We ran r2SCAN on the hafnium tantalum boride Hf$_{3}$TaB$_{4}$ (Pm) and found that its elastic constant (C44) is 229 GPa, its elastic constant (C55) is 180 GPa, its elastic constant (C66) is 205 GPa, its elastic constant (C15) is 7.7 GPa, its elastic constant (C25) is -1.6 GPa and its elastic constant (C35) is 0.8 GPa.